Calculated properties

(110)-oriented Si with H surface termination, band of the Si-H stretch of SiH bonded to three Si (2 modes per cell) at the reacting site before the step H* + H* → H2(g) (at two bonded surface atoms (Si-H and Si-H)), cell area 1.3 nm² by r2SCAN+rVV10 (remark: not checked against measurements; this method's intensities are noisy on Si and Ge, and weak ones by twofold or more) -> infrared intensity (per cell, field normal to the surface) 21 km/mol
amorphous SiO2 with 2.1 OSiMe3/nm² and 2.1 OH/nm², band of the O-H stretch of weakly hydrogen-bonded OH bonded to Si (2 modes per cell), cell area 1.5 nm² by DFT (PBEsol) (remark: not checked against measurements; one small patch, and a learned potential made the glass; rough, from few k-points) -> infrared intensity (per cell, summed over both in-plane directions) 940 km/mol
β-Si3N4(0001) with 6.0 Si-H and 6.0 NH per nm², band of the Si-H stretch of SiH bonded to three N (9 modes per cell), cell area 1.5 nm² by rev-vdW-DF2 (remark: not checked against measurements) -> infrared intensity (per cell, field normal to the surface) 290 km/mol
hydroxylated m-HfO2(-111) with 2.3 terminal and 2.3 bridging OH groups per nm², band of the O-H stretch of hydrogen-bonded OH bonded to two Hf (2 modes per cell) at the reacting site before the step O-H* + Hf(OMe)4 → O-Hf(OMe)3* + MeOH, cell area 1.3 nm² by r2SCAN+rVV10 (remark: not checked against measurements) -> infrared intensity (per cell, field normal to the surface) 75 km/mol
hydroxylated α-Al2O3(0001), with 15.3 bridging OH per nm², band of the bend of OH bonded to two Al and Hf (mixed with the symmetric Hf-O stretch of O bonded to two Al and Hf; the 2nd highest in wavenumber of 3 such; 2 modes per cell) at the reacting site after the step O-H* + O-HfCl3* → (O)2HfCl2* + HCl (earlier: HfCl4 binds at O-H and loses Cl as HCl), 1.4 nm² cell by r2SCAN+rVV10 (remark: not checked against measurements; the product may have lower forms) -> infrared intensity (per cell, field normal to the surface) 65 km/mol
GaAs(100)-(2×2), ending in As dimers with one H each, band of the bend of AsH bonded to As and two Ga (the higher in wavenumber of 2 such; 4 modes per cell), cell area 1.3 nm² by DFT (PBEsol) (remark: not checked against measurements; rough, from few k-points) -> infrared intensity (per cell, summed over both in-plane directions) 410 km/mol
otherwise H-covered Ge(110), band of the scissor of AsH2 bonded to Ge (one mode per cell) at the reacting site after the step AsH3(g) → AsH2* + H* (at two bonded surface atoms (bare Ge and bare Ge)), 1.4 nm² cell by rev-vdW-DF2 (remark: not checked against measurements; the product may have lower forms) -> infrared intensity (per cell, field normal to the surface) 0.1 km/mol
AlN(10-10), with one NH2 on each top Al and one H on each top N, band of the antisymmetric deformation of CH3 bonded to C (mixed with the antisymmetric deformation of CH3 bonded to N; scissor of CH2 bonded to C and N; 5 modes per cell) at the reacting site after the step N-H* + Hf(NEtMe)4 → N-Hf(NEtMe)3* + HNEtMe, 0.9 nm² cell by DFT (PBEsol) (remark: not checked against measurements; the product may have lower forms) -> infrared intensity (per cell, field normal to the surface) 3.5 km/mol